Task: estimate the HISS result for a neutral Si vacancy (site 2 of 3) in La2Rh3ZnSi4 in P-4m2 (40-atom cell).
Answer: density of states within about 0.4 eV of the Fermi level 0.468 states/eV per atom

Q: What does r²SCAN give for a neutral Ag vacancy (site 4 of 4) in Ag4Al7 in P1 (33-atom cell)?
A: The density of states within about 0.4 eV of the Fermi level is 0.316 states/eV per atom.

Task: estimate the GGA-PBEsol result for Zn substituting for Co (next to 11 Co and 1 Si) in Co8Si in I4/mmm (1 in 24).
Answer: density of states within about 0.4 eV of the Fermi level 1.144 states/eV per atom, spin polarisation near the Fermi level -49.00 %, net spin moment of the cell 31 μB and largest spin moment on one atom 1.462 μB

Q: What does GGA-PBEsol give for Cd substituting for In (Cd_In) (12-fold site) in In5LaMn in P4/mmm, #123 (substituted fraction x = 1/20)?
A: The density of states within about 0.4 eV of the Fermi level is 0.606 states/eV per atom, the spin polarisation near the Fermi level is -31.55 %, the net spin moment of the cell is 10.93 μB and the largest spin moment on one atom is 3.094 μB.

Task: estimate the r²SCAN result for a neutral Rh vacancy (5-fold site) in LaRh2P2 in I4/mmm (30-atom cell).
Answer: density of states within about 0.4 eV of the Fermi level 0.407 states/eV per atom

Task: estimate the HSE result for P substituting for Ge (P_Ge) (site 5 of 5) in ordered Ge2.5Si1.5C3 in Cm, #8 (substituted fraction x = 1/20).
Answer: density of states within about 0.4 eV of the Fermi level 0.119 states/eV per atom

Task: estimate the GAM result for Zr4Mo4CN7 in Pm.
Answer: density of states within about 0.4 eV of the Fermi level 0.419 states/eV per atom

Q: What does HSE give for CrS2Sn in P-1, #2?
A: The density of states within about 0.4 eV of the Fermi level is 0.203 states/eV per atom and the largest spin moment on one atom is 2.777 μB.

Task: estimate the r²SCAN result for a neutral vacant Zn site (Va_Zn) in SnTi2Zn in P4/mmm, #123 (32-atom simulation cell).
Answer: density of states within about 0.4 eV of the Fermi level 0.771 states/eV per atom

Q: What does OFR2 give for Bi substituting for Sc (Bi_Sc) in N4Sc4Zr in I4/m, #87 (substituted fraction x = 1/16)?
A: The density of states within about 0.4 eV of the Fermi level is 0.358 states/eV per atom.

Task: estimate the HSE12s result for Ga7Ni3 in Im-3m, #229.
Answer: density of states within about 0.4 eV of the Fermi level 0.188 states/eV per atom

Q: What does BEEF-vdW give for Ag2Nb3Se6Te in Amm2, #38?
A: The density of states within about 0.4 eV of the Fermi level is 0.422 states/eV per atom.

Task: estimate the r²SCAN result for a neutral vacant Ca site (Va_Ca) (3-fold site) in Ag2Ca4Sr in P2_1/m, #11 (28-atom simulation cell).
Answer: density of states within about 0.4 eV of the Fermi level 0.816 states/eV per atom

Q: What does HISS give for Al2InPd8 in P-1, #2?
A: The density of states within about 0.4 eV of the Fermi level is 0.257 states/eV per atom.

Q: What does GGA-PBEsol give for a neutral Mg vacancy in Mg2Ir2Si in P4/mbm (40-atom cell)?
A: The density of states within about 0.4 eV of the Fermi level is 0.355 states/eV per atom.

Task: estimate the GGA-PBEsol result for a neutral vacant Pb site (Va_Pb) in O6PbRu2Zr in R3, #146 (40-atom simulation cell).
Answer: density of states within about 0.4 eV of the Fermi level 0.655 states/eV per atom, spin polarisation near the Fermi level -12.81 %, net spin moment of the cell 4.621 μB and largest spin moment on one atom 0.557 μB

Q: What does r²SCAN give for ordered Nb0.75Ta0.25 in Fmmm, #69?
A: The density of states within about 0.4 eV of the Fermi level is 1.365 states/eV per atom.

Q: What does r²SCAN give for DyO2Rb in R-3m, #166?
A: The density of states within about 0.4 eV of the Fermi level is 0.654 states/eV per atom, the spin polarisation near the Fermi level is -100 % and the largest spin moment on one atom is 4.813 μB.

Task: estimate the GGA-PBEsol result for Zr3SnSi in Cmmm.
Answer: density of states within about 0.4 eV of the Fermi level 0.736 states/eV per atom

Q: What does BEEF-vdW give for a neutral In vacancy (site 2 of 2) in Ag15In4Sn in P4/mmm (40-atom cell)?
A: The density of states within about 0.4 eV of the Fermi level is 0.307 states/eV per atom.

Q: What does AM05 give for SrCa2Mg9 in R-3m?
A: The density of states within about 0.4 eV of the Fermi level is 0.607 states/eV per atom.

Q: What does GGA-PBEsol give for Ca substituting for Ir (Ca_Ir) in Ir3Mo in P6_3/mmc, #194 (substituted fraction x = 1/18)?
A: The density of states within about 0.4 eV of the Fermi level is 0.686 states/eV per atom.

Task: estimate the r²SCAN+SOC result for Cu2HgGeSe2Te2 in Fmm2.
Answer: density of states within about 0.4 eV of the Fermi level 0.126 states/eV per atom

Task: estimate the TM result for F substituting for N (F_N) (site 3 of 8) in Cr2MoN4W in P3m1, #156 (dopant: F, 4.17%).
Answer: density of states within about 0.4 eV of the Fermi level 0.599 states/eV per atom